Calculated properties

amorphous Al$_{32.3}$Si$_{6.9}$Y$_{3.9}$O$_{34.7}$N$_{22.2}$
functional: r²SCAN+rVV10
remark: a learned potential made the glass
harmonic heat capacity (100 K): 0.203 J/(g K)
harmonic heat capacity (150 K): 0.356 J/(g K)
harmonic heat capacity (200 K): 0.493 J/(g K)
harmonic heat capacity (250 K): 0.607 J/(g K)
harmonic heat capacity (300 K): 0.698 J/(g K)
harmonic heat capacity (400 K): 0.826 J/(g K)

amorphous Zr-La-Hf-O (cation ratio Zr:La:Hf = 50:30:20)
functional: r²SCAN+rVV10
remark: a learned potential made the glass
harmonic heat capacity (500 K): 0.423 J/(g K)
harmonic heat capacity (600 K): 0.435 J/(g K)

amorphous B$_{0.882}$N$_{0.118}$:H (24 at.% H, mass density 1.426 g cm⁻³)
functional: r²SCAN+rVV10
remark: a learned potential made the glass
harmonic heat capacity (100 K): 0.216 J/(g K)
harmonic heat capacity (150 K): 0.436 J/(g K)
harmonic heat capacity (200 K): 0.696 J/(g K)
harmonic heat capacity (250 K): 0.960 J/(g K)
harmonic heat capacity (300 K): 1.20 J/(g K)
harmonic heat capacity (400 K): 1.59 J/(g K)

amorphous SiN$_{0.429}$ (mass density 2.320 g cm⁻³)
functional: r²SCAN+rVV10
remark: a learned potential made the glass
harmonic heat capacity (100 K): 0.246 J/(g K)
harmonic heat capacity (150 K): 0.414 J/(g K)
harmonic heat capacity (200 K): 0.548 J/(g K)
harmonic heat capacity (250 K): 0.650 J/(g K)
harmonic heat capacity (300 K): 0.728 J/(g K)
harmonic heat capacity (400 K): 0.833 J/(g K)

amorphous germanium-antimony-selenium-sulfur (7 at.% Ge, 35 at.% Sb, 8 at.% Se and 50 at.% S)
functional: r²SCAN+rVV10
remark: a learned potential made the glass
harmonic heat capacity (500 K): 0.346 J/(g K)
harmonic heat capacity (600 K): 0.349 J/(g K)

amorphous Si55B24P21 oxide
functional: r²SCAN+rVV10
remark: a learned potential made the glass; the cells have voids
harmonic heat capacity (500 K): 1.00 J/(g K)
harmonic heat capacity (600 K): 1.08 J/(g K)

amorphous arsenic-tellurium-selenium (26 at.% As, 40 at.% Te and 34 at.% Se)
functional: r²SCAN+rVV10
remark: a learned potential made the glass
harmonic heat capacity (100 K): 0.197 J/(g K)
harmonic heat capacity (150 K): 0.224 J/(g K)
harmonic heat capacity (200 K): 0.237 J/(g K)
harmonic heat capacity (250 K): 0.243 J/(g K)
harmonic heat capacity (300 K): 0.247 J/(g K)
harmonic heat capacity (400 K): 0.251 J/(g K)

amorphous Si-B-K-O (cation ratio Si:B:K = 50:30:20)
functional: r²SCAN+rVV10
remark: a learned potential made the glass
harmonic heat capacity (100 K): 0.322 J/(g K)
harmonic heat capacity (150 K): 0.461 J/(g K)
harmonic heat capacity (200 K): 0.577 J/(g K)
harmonic heat capacity (250 K): 0.677 J/(g K)
harmonic heat capacity (300 K): 0.762 J/(g K)
harmonic heat capacity (400 K): 0.896 J/(g K)